{"compound": "SrMg₉Zn₃", "space_group": "#12", "method": "r2SCAN", "electron count per formula unit in the interstitial region": 0.53}